Computed values

detailed balance with unit sticking on r2SCAN+rVV10//rev-vdW-DF2 run on CpH adsorbed on Si-terminated hexagonal MoSi2(10-11) (remark: the same calculation in rev-vdW-DF2 missed its lab check on binding energies) finished: log10 of the thermal desorption rate constant k_des in s⁻¹ at 200 °C = 2.2, log10 of the thermal desorption rate constant k_des in s⁻¹ at 300 °C = 4.9, log10 of the thermal desorption rate constant k_des in s⁻¹ at 400 °C = 6.7
detailed balance with unit sticking on r2SCAN+rVV10//rev-vdW-DF2 run on CH3N(CH3)CH2C(CH3)O adsorbed on Ni/Si-terminated NiSi(010) (axes b < a < c) (remark: the same calculation in rev-vdW-DF2 missed its lab check on binding energies) finished: log10 of the thermal desorption rate constant k_des in s⁻¹ at 200 °C = -14.5, log10 of the thermal desorption rate constant k_des in s⁻¹ at 300 °C = -8.3, log10 of the thermal desorption rate constant k_des in s⁻¹ at 400 °C = -4.0
detailed balance with unit sticking on r2SCAN+rVV10//rev-vdW-DF2 run on NO on the Al/Ni-terminated (110) surface of NiAl (remark: the same calculation in rev-vdW-DF2 missed its lab check on binding energies) finished: log10 of the thermal desorption rate constant k_des in s⁻¹ at 200 °C = -5.6, log10 of the thermal desorption rate constant k_des in s⁻¹ at 300 °C = -1.7, log10 of the thermal desorption rate constant k_des in s⁻¹ at 400 °C = 1.0
detailed balance with unit sticking on r2SCAN+rVV10//rev-vdW-DF2 run on C2H2/TiSi2(021) adsorption system (C49 phase, Si outermost layer, axes ordered a < c < b) (remark: the same calculation in rev-vdW-DF2 missed its lab check on binding energies) finished: log10 of the thermal desorption rate constant k_des in s⁻¹ at 200 °C = -9.9, log10 of the thermal desorption rate constant k_des in s⁻¹ at 300 °C = -5.2, log10 of the thermal desorption rate constant k_des in s⁻¹ at 400 °C = -1.9
detailed balance with unit sticking on r2SCAN+rVV10//rev-vdW-DF2 run on BF3 adsorbed on Ru(0001) (remark: the same calculation in rev-vdW-DF2 missed its lab check on binding energies) finished: log10 of the thermal desorption rate constant k_des in s⁻¹ at 200 °C = 11.6, log10 of the thermal desorption rate constant k_des in s⁻¹ at 300 °C = 12.0, log10 of the thermal desorption rate constant k_des in s⁻¹ at 400 °C = 12.2
detailed balance with unit sticking on RPBE//rev-vdW-DF2 run on Al(CH3)F2 surface species on an Al3Ta(110) slab with aluminum termination (remark: the same calculation in rev-vdW-DF2 missed its lab check on binding energies) finished: log10 of the thermal desorption rate constant k_des in s⁻¹ at 200 °C = 2.8, log10 of the thermal desorption rate constant k_des in s⁻¹ at 300 °C = 5.3, log10 of the thermal desorption rate constant k_des in s⁻¹ at 400 °C = 7.0
detailed balance with unit sticking on rev-vdW-DF2 run on atomic Cl adsorbed on Mo(321) (remark: this method missed its lab check on binding energies) finished: log10 of the thermal desorption rate constant k_des in s⁻¹ at 200 °C = -35.3, log10 of the thermal desorption rate constant k_des in s⁻¹ at 300 °C = -26.7, log10 of the thermal desorption rate constant k_des in s⁻¹ at 400 °C = -20.6
detailed balance with unit sticking on r2SCAN+rVV10//rev-vdW-DF2 run on SiCl(CH3)3(ads) on Ni(111) (remark: the same calculation in rev-vdW-DF2 missed its lab check on binding energies) finished: log10 of the thermal desorption rate constant k_des in s⁻¹ at 200 °C = 9.0, log10 of the thermal desorption rate constant k_des in s⁻¹ at 300 °C = 10.1, log10 of the thermal desorption rate constant k_des in s⁻¹ at 400 °C = 10.9
detailed balance with unit sticking on RPBE//rev-vdW-DF2 run on AlHBr2 surface species on an Al3Ti(110) slab with aluminum termination (remark: the same calculation in rev-vdW-DF2 missed its lab check on binding energies) finished: log10 of the thermal desorption rate constant k_des in s⁻¹ at 200 °C = 3.2, log10 of the thermal desorption rate constant k_des in s⁻¹ at 300 °C = 5.6, log10 of the thermal desorption rate constant k_des in s⁻¹ at 400 °C = 7.2
detailed balance with unit sticking on r2SCAN+rVV10//rev-vdW-DF2 run on CHCNH2(ads) on Co(0001) (remark: the same calculation in rev-vdW-DF2 missed its lab check on binding energies) finished: log10 of the thermal desorption rate constant k_des in s⁻¹ at 200 °C = -16.8, log10 of the thermal desorption rate constant k_des in s⁻¹ at 300 °C = -10.8, log10 of the thermal desorption rate constant k_des in s⁻¹ at 400 °C = -6.6
detailed balance with unit sticking on optB88-vdW//rev-vdW-DF2 run on C2H2 adsorbed on CsCl-type RuSi(110) with Ru/Si termination (remark: the same calculation in rev-vdW-DF2 missed its lab check on binding energies) finished: log10 of the thermal desorption rate constant k_des in s⁻¹ at 200 °C = -0.8, log10 of the thermal desorption rate constant k_des in s⁻¹ at 300 °C = 2.3, log10 of the thermal desorption rate constant k_des in s⁻¹ at 400 °C = 4.5
detailed balance with unit sticking on optB88-vdW//rev-vdW-DF2 run on SiI4 on the Co/Si-terminated (100) surface of CoSi (remark: the same calculation in rev-vdW-DF2 missed its lab check on binding energies; an adsorbate has partly split) finished: log10 of the thermal desorption rate constant k_des in s⁻¹ at 200 °C = -19.7, log10 of the thermal desorption rate constant k_des in s⁻¹ at 300 °C = -13.4, log10 of the thermal desorption rate constant k_des in s⁻¹ at 400 °C = -9.0
detailed balance with unit sticking on RPBE//rev-vdW-DF2 run on ZnCl2(ads) on Rh(111) (remark: the same calculation in rev-vdW-DF2 missed its lab check on binding energies; some starts fell apart, so it may be short-lived) finished: log10 of the thermal desorption rate constant k_des in s⁻¹ at 200 °C = 8.4, log10 of the thermal desorption rate constant k_des in s⁻¹ at 300 °C = 9.6, log10 of the thermal desorption rate constant k_des in s⁻¹ at 400 °C = 10.4
detailed balance with unit sticking on optB88-vdW//rev-vdW-DF2 run on SiH2Cl2 adsorbate on IrSi(011) with Si termination, indexed with axes b < a < c (remark: the same calculation in rev-vdW-DF2 missed its lab check on binding energies; some starts fell apart, so it may be short-lived) finished: log10 of the thermal desorption rate constant k_des in s⁻¹ at 200 °C = 11.2, log10 of the thermal desorption rate constant k_des in s⁻¹ at 300 °C = 11.9, log10 of the thermal desorption rate constant k_des in s⁻¹ at 400 °C = 12.4
detailed balance with unit sticking on r2SCAN+rVV10//rev-vdW-DF2 run on SiCl2I2 surface species on a TaSi2(10-12) slab with silicon termination (remark: the same calculation in rev-vdW-DF2 missed its lab check on binding energies) finished: log10 of the thermal desorption rate constant k_des in s⁻¹ at 200 °C = 11.7, log10 of the thermal desorption rate constant k_des in s⁻¹ at 300 °C = 12.5, log10 of the thermal desorption rate constant k_des in s⁻¹ at 400 °C = 13.1
detailed balance with unit sticking on RPBE//rev-vdW-DF2 run on PH3 on δ-Ni2Si(100), Ni-terminated, in the b < a < c axis setting (remark: the same calculation in rev-vdW-DF2 missed its lab check on binding energies) finished: log10 of the thermal desorption rate constant k_des in s⁻¹ at 200 °C = 4.8, log10 of the thermal desorption rate constant k_des in s⁻¹ at 300 °C = 6.6, log10 of the thermal desorption rate constant k_des in s⁻¹ at 400 °C = 7.8
detailed balance with unit sticking on rev-vdW-DF2 run on CH3C(O)CHCCH2 on the Al/Ir-terminated (110) surface of IrAl (remark: this method missed its lab check on binding energies) finished: log10 of the thermal desorption rate constant k_des in s⁻¹ at 200 °C = -9.1, log10 of the thermal desorption rate constant k_des in s⁻¹ at 300 °C = -4.1, log10 of the thermal desorption rate constant k_des in s⁻¹ at 400 °C = -0.6
detailed balance with unit sticking on rev-vdW-DF2 run on AlCp adsorbed on Al/Rh-terminated RhAl(110) (remark: this method missed its lab check on binding energies) finished: log10 of the thermal desorption rate constant k_des in s⁻¹ at 200 °C = -15.8, log10 of the thermal desorption rate constant k_des in s⁻¹ at 300 °C = -10.2, log10 of the thermal desorption rate constant k_des in s⁻¹ at 400 °C = -6.4
detailed balance with unit sticking on r2SCAN+rVV10//rev-vdW-DF2 run on SiBr4/HfSi(210) adsorption system (Si-terminated surface, crystal axes chosen so that b < c < a) (remark: the same calculation in rev-vdW-DF2 missed its lab check on binding energies) finished: log10 of the thermal desorption rate constant k_des in s⁻¹ at 200 °C = 7.6, log10 of the thermal desorption rate constant k_des in s⁻¹ at 300 °C = 9.0, log10 of the thermal desorption rate constant k_des in s⁻¹ at 400 °C = 10.0
detailed balance with unit sticking on optB88-vdW//rev-vdW-DF2 run on CH4 on the Co/Si-terminated (110) surface of CoSi2 (remark: the same calculation in rev-vdW-DF2 missed its lab check on binding energies) finished: log10 of the thermal desorption rate constant k_des in s⁻¹ at 200 °C = 10.8, log10 of the thermal desorption rate constant k_des in s⁻¹ at 300 °C = 11.0, log10 of the thermal desorption rate constant k_des in s⁻¹ at 400 °C = 11.1
detailed balance with unit sticking on optB88-vdW//rev-vdW-DF2 run on SiH3F adsorbed on Si-terminated Mo5Si3(110) (remark: the same calculation in rev-vdW-DF2 missed its lab check on binding energies) finished: log10 of the thermal desorption rate constant k_des in s⁻¹ at 200 °C = 4.8, log10 of the thermal desorption rate constant k_des in s⁻¹ at 300 °C = 6.8, log10 of the thermal desorption rate constant k_des in s⁻¹ at 400 °C = 8.2
detailed balance with unit sticking on optB88-vdW//rev-vdW-DF2 run on CH3C(CH2)NH2 adsorbed on the Mo/N-terminated (001) surface of β-Mo2N (remark: the same calculation in rev-vdW-DF2 missed its lab check on binding energies) finished: log10 of the thermal desorption rate constant k_des in s⁻¹ at 200 °C = -4.1, log10 of the thermal desorption rate constant k_des in s⁻¹ at 300 °C = -0.1, log10 of the thermal desorption rate constant k_des in s⁻¹ at 400 °C = 2.6
detailed balance with unit sticking on rev-vdW-DF2 run on CH3CHNCH3 adsorbed on RhSi(011) (MnP type, b < a < c setting) with Si termination (remark: this method missed its lab check on binding energies) finished: log10 of the thermal desorption rate constant k_des in s⁻¹ at 200 °C = 1.2, log10 of the thermal desorption rate constant k_des in s⁻¹ at 300 °C = 3.9, log10 of the thermal desorption rate constant k_des in s⁻¹ at 400 °C = 5.8
detailed balance with unit sticking on optB88-vdW//rev-vdW-DF2 run on CH3C(O)CHO(ads) on Cu(111) (remark: the same calculation in rev-vdW-DF2 missed its lab check on binding energies) finished: log10 of the thermal desorption rate constant k_des in s⁻¹ at 200 °C = 6.9, log10 of the thermal desorption rate constant k_des in s⁻¹ at 300 °C = 8.9, log10 of the thermal desorption rate constant k_des in s⁻¹ at 400 °C = 10.3
detailed balance with unit sticking on optB88-vdW//rev-vdW-DF2 run on cyclo[CH2CH2CH2CH2CH2CH2]* on Si-terminated tetragonal WSi2(112) (remark: the same calculation in rev-vdW-DF2 missed its lab check on binding energies) finished: log10 of the thermal desorption rate constant k_des in s⁻¹ at 200 °C = 9.7, log10 of the thermal desorption rate constant k_des in s⁻¹ at 300 °C = 10.6, log10 of the thermal desorption rate constant k_des in s⁻¹ at 400 °C = 11.2
detailed balance with unit sticking on optB88-vdW//rev-vdW-DF2 run on Cu(iPr-amd) adsorbed on Al-terminated θ-CuAl2(001), iPr-amd: N,N'-diisopropylacetamidinate (remark: the same calculation in rev-vdW-DF2 missed its lab check on binding energies) finished: log10 of the thermal desorption rate constant k_des in s⁻¹ at 200 °C = -26.2, log10 of the thermal desorption rate constant k_des in s⁻¹ at 300 °C = -18.2, log10 of the thermal desorption rate constant k_des in s⁻¹ at 400 °C = -12.6